DFT results

gaseous SiH2(NHtBu), name: (tert-butylamido)dihydridosilicon by binary-encounter-Bethe (BEB) theory on Hartree-Fock orbitals with an ωB97M-V threshold (remark: not checked against measurements) -> maximum total ionisation cross section by electron impact 16.7 Å², electron energy at which the ionization cross section peaks 72 eV
gaseous PtBr3, name: platinum tribromide by binary-encounter-Bethe (BEB) theory on Hartree-Fock orbitals with an ωB97M-V threshold (remark: not checked against measurements; Hartree-Fock's electronic state may differ from DFT's) -> maximum total ionisation cross section by electron impact 16.1 Å², electron energy at which the ionization cross section peaks 67 eV
gaseous CuCl2, name: copper dichloride by binary-encounter-Bethe (BEB) theory on Hartree-Fock orbitals with an ωB97M-V threshold (remark: not checked against measurements; Hartree-Fock's electronic state may differ from DFT's) -> maximum total ionisation cross section by electron impact 9.09 Å², electron energy at which the ionization cross section peaks 74 eV
gaseous Zn(OSiMe3), name: (trimethylsiloxo)zinc by binary-encounter-Bethe (BEB) theory on Hartree-Fock orbitals with an ωB97M-V threshold (remark: not checked against measurements) -> maximum total ionisation cross section by electron impact 16.0 Å², electron energy at which the ionization cross section peaks 76 eV
gaseous Mo(OH)2, name: dihydroxomolybdenum by binary-encounter-Bethe (BEB) theory on Hartree-Fock orbitals with an ωB97M-V threshold (remark: not checked against measurements; Hartree-Fock's electronic state may differ from DFT's) -> maximum total ionisation cross section by electron impact 8.54 Å², electron energy at which the ionization cross section peaks 84 eV
gaseous MoMe5, name: pentamethylmolybdenum by binary-encounter-Bethe (BEB) theory on Hartree-Fock orbitals with an ωB97M-V threshold (remark: not checked against measurements; Hartree-Fock's electronic state may differ from DFT's) -> maximum total ionisation cross section by electron impact 20.7 Å², electron energy at which the ionization cross section peaks 72 eV
gaseous IrH(PF3), name: hydrido(trifluorophosphine)iridium by binary-encounter-Bethe (BEB) theory on Hartree-Fock orbitals with an ωB97M-V threshold (remark: not checked against measurements; Hartree-Fock's electronic state may differ from DFT's) -> maximum total ionisation cross section by electron impact 12.1 Å², electron energy at which the ionization cross section peaks 88 eV
gaseous GeClBr2, name: dibromochlorogermyl radical by binary-encounter-Bethe (BEB) theory on Hartree-Fock orbitals with an ωB97M-V threshold (remark: not checked against measurements) -> maximum total ionisation cross section by electron impact 13.7 Å², electron energy at which the ionization cross section peaks 64 eV
gaseous RhHCl2, name: dichlorohydridorhodium by binary-encounter-Bethe (BEB) theory on Hartree-Fock orbitals with an ωB97M-V threshold (remark: not checked against measurements; Hartree-Fock's electronic state may differ from DFT's; a ground state's spin is unsure) -> maximum total ionisation cross section by electron impact 10.8 Å², electron energy at which the ionization cross section peaks 76 eV
gaseous RhCp(NH3), name: ammine(cyclopentadienyl)rhodium by binary-encounter-Bethe (BEB) theory on Hartree-Fock orbitals with an ωB97M-V threshold (remark: not checked against measurements; Hartree-Fock's electronic state may differ from DFT's) -> maximum total ionisation cross section by electron impact 21.4 Å², electron energy at which the ionization cross section peaks 72 eV
gaseous TeH(NHMe), name: hydrido(methylamido)tellurium by binary-encounter-Bethe (BEB) theory on Hartree-Fock orbitals with an ωB97M-V threshold (remark: not checked against measurements) -> maximum total ionisation cross section by electron impact 10.6 Å², electron energy at which the ionization cross section peaks 64 eV
gaseous ZnHF, name: fluorohydridozinc by binary-encounter-Bethe (BEB) theory on Hartree-Fock orbitals with an ωB97M-V threshold (remark: not checked against measurements) -> maximum total ionisation cross section by electron impact 4.05 Å², electron energy at which the ionization cross section peaks 108 eV
gaseous GaFBr, name: bromofluorogallium by binary-encounter-Bethe (BEB) theory on Hartree-Fock orbitals with an ωB97M-V threshold (remark: not checked against measurements) -> maximum total ionisation cross section by electron impact 7.43 Å², electron energy at which the ionization cross section peaks 76 eV
gaseous SnCl(NMe2), name: chloro(dimethylamido)tin by binary-encounter-Bethe (BEB) theory on Hartree-Fock orbitals with an ωB97M-V threshold (remark: not checked against measurements) -> maximum total ionisation cross section by electron impact 15.6 Å², electron energy at which the ionization cross section peaks 66 eV
gaseous In(iPr-fmd)2, name: bis(N,N'-diisopropylformamidinato)indium by binary-encounter-Bethe (BEB) theory on Hartree-Fock orbitals with an ωB97M-V threshold (remark: not checked against measurements) -> maximum total ionisation cross section by electron impact 47.2 Å², electron energy at which the ionization cross section peaks 77 eV
gaseous Mg(vinyl)2, name: divinylmagnesium by binary-encounter-Bethe (BEB) theory on Hartree-Fock orbitals with an ωB97M-V threshold (remark: not checked against measurements) -> maximum total ionisation cross section by electron impact 13.5 Å², electron energy at which the ionization cross section peaks 64 eV
gaseous SbH2(OEt), name: ethoxodihydridoantimony by binary-encounter-Bethe (BEB) theory on Hartree-Fock orbitals with an ωB97M-V threshold (remark: not checked against measurements) -> maximum total ionisation cross section by electron impact 11.8 Å², electron energy at which the ionization cross section peaks 72 eV
gaseous C2F2, name: difluoroacetylene by binary-encounter-Bethe (BEB) theory on Hartree-Fock orbitals with an ωB97M-V threshold -> maximum total ionisation cross section by electron impact 5.23 Å²
gaseous GaMe(OSiH3), name: methyl(siloxo)gallium by binary-encounter-Bethe (BEB) theory on Hartree-Fock orbitals with an ωB97M-V threshold (remark: not checked against measurements) -> maximum total ionisation cross section by electron impact 11.2 Å², electron energy at which the ionization cross section peaks 74 eV
gaseous TiCl3(OPh), name: trichloro(phenoxo)titanium by binary-encounter-Bethe (BEB) theory on Hartree-Fock orbitals with an ωB97M-V threshold (remark: not checked against measurements; Hartree-Fock's electronic state may differ from DFT's) -> maximum total ionisation cross section by electron impact 24.4 Å², electron energy at which the ionization cross section peaks 77 eV
gaseous Nb(OH), name: hydroxoniobium by binary-encounter-Bethe (BEB) theory on Hartree-Fock orbitals with an ωB97M-V threshold (remark: not checked against measurements; Hartree-Fock's electronic state may differ from DFT's) -> maximum total ionisation cross section by electron impact 7.82 Å², electron energy at which the ionization cross section peaks 64 eV
gaseous InF3(OMe2), name: (dimethyl ether)trifluoroindium by binary-encounter-Bethe (BEB) theory on Hartree-Fock orbitals with an ωB97M-V threshold (remark: not checked against measurements) -> maximum total ionisation cross section by electron impact 12.5 Å², electron energy at which the ionization cross section peaks 106 eV
gaseous AlMe(CF3), name: methyl(trifluoromethyl)aluminium by binary-encounter-Bethe (BEB) theory on Hartree-Fock orbitals with an ωB97M-V threshold (remark: not checked against measurements) -> maximum total ionisation cross section by electron impact 9.87 Å², electron energy at which the ionization cross section peaks 88 eV
gaseous HfMe, name: methylhafnium by binary-encounter-Bethe (BEB) theory on Hartree-Fock orbitals with an ωB97M-V threshold (remark: not checked against measurements; its ionization threshold is unsure; Hartree-Fock's electronic state may differ from DFT's) -> maximum total ionisation cross section by electron impact 9.63 Å², electron energy at which the ionization cross section peaks 53 eV